Computed values

* CaAg2Zn2 in I4/mmm, (100) surface, 4.2 Å film: HSE (remark: doubtful) electronic density of states near the Fermi level (within about 0.2 eV) 0.387 states/eV per atom
* Zr4GeC2As(11-20) surface in P-6m2, No. 187, thickness t = 5.0 Å: HSE (remark: doubtful: it includes the strain energy of another functional's geometry) surface energy 2.08 J m-2
* Ti4BiN2S(11-20) surface in P-6m2, No. 187, thickness t = 6.4 Å: WC electronic density of states near the Fermi level (within about 0.2 eV) 0.679 states/eV per atom
* roterbärite (CuPdBiSe3), (001) facet, thickness t = 6.7 Å: r²SCAN electron affinity (EA) 4.50 eV
* TaMo3S4Te4 in Pm, No. 6, Sb atom occupying a Te lattice site (SbTe) (site 3 of 4), substitution level 1/8: rVV10 ΔE_sub 0.92 eV
* TaNiCu in P-6m2, (11-20) surface, 10.3 Å film: rMS-RPBEl (remark: doubtful: it includes the strain energy of another functional's geometry) surface energy 2.55 J m-2
* cesium potassium osmium oxide (Cs2K2OsO4) in C2/m, No. 12, (010) facet, thickness t = 6.4 Å: r²SCAN surface energy 0.41 J m-2
* strontium silver oxide (SrAgO2) in P4/mmm, No. 123: AM05 electronic density of states near the Fermi level (within about 0.4 eV) 0.170 states/eV per atom
* RuAsSe(001) surface in P21/c, No. 14, thickness t = 5.7 Å: HISS (remark: doubtful: it includes the strain energy of another functional's geometry) surface energy 0.95 J m-2
* Co2Pd6Ni intermetallic in Fmmm, No. 69, (010) facet, thickness t = 11.1 Å: HSE electronic density of states near the Fermi level (within about 0.2 eV) 0.291 states/eV per atom, spin polarization near the Fermi level -18.24 %
* vanadium aluminum selenide (V4AlSe8) in F-43m, No. 216: PBEsol+DMFT max. long-lived d moment (PM state) 1.059 Bohr magnetons, maximum equal-time d-shell moment 2.087 Bohr magnetons
* VMo8 in I4/mmm, neutral Mo vacancy (next to 6 Mo and 2 V), 27-atom cell: HSE electronic density of states near the Fermi level (within about 0.4 eV) 0.557 states/eV per atom
* Cr2Mn3Al intermetallic in P4/mmm, No. 123, Mo atom occupying a Cr lattice site (MoCr), substitution level 1/8: r²SCAN (remark: doubtful: the cells may be in different spin or electronic states, so their differences needn't come from the stated change) avg. dopant–NN distance (8 neighbors) 2.455 Å
* Ta2S3 in P6322, Nb substituting for Ta (site 1 of 3), 1 in 24: GGA-PBEsol ΔE_sub -0.21 eV
* La2NiSn4 in Amm2, (110) surface, 4.8 Å film: r2SCAN+rVV10 work function Φ 3.50 eV
* LiScPb2O6 in R3: DFT-LDA formation energy from the elements -2.00 eV atom⁻¹
* Ga4PAs2Sb in Amm2, No. 38, neutral As-on-P antisite defect (AsP), 32-atom simulation cell, with respect to the elemental phases: r2SCAN+D3(BJ) energy of formation 0.00 eV
* strontium titanium aluminum oxide (Sr3TiAl2O9) in P-3m1, No. 164, neutral vacancy on the Al sublattice (VAl), 45-atom simulation cell, with respect to the elemental phases: MACE-MPA-0 (machine-learned potential) energy of formation 11.38 eV
* NbVNi6 intermetallic in P-6m2, No. 187: r²SCAN volume 11.5 Å³/atom
* MgCu5 intermetallic in P6/mmm, No. 191: r²SCAN lattice parameter along the a axis 4.807 Å, c 4.068 Å
* Mo2WAl in P4/mmm: r²SCAN bulk modulus 232 GPa
* platinum aluminum oxide (PtAlO4) in I41md, No. 109: LDA (VWN) electronic density of states near the Fermi level (within about 0.4 eV) 0.445 states/eV per atom
* MgZrCo4 intermetallic in F-43m, No. 216, neutral vacancy on the Co sublattice (VCo), 24-atom simulation cell: GGA-PBEsol (remark: doubtful) net μ_spin per cell 12.61 Bohr magnetons
* BaPdAgZn, (11-20) film, about 9 Å thick, with Cu for the outermost Ag: GGA-PBEsol work function Φ 3.20 eV